vdW-DF-cx gives TiWPt2Si4 (P4/mmm, No. 123) a D(E) averaged from about 0.4 eV below to about 0.4 eV above E_F of 0.484 states/eV per atom.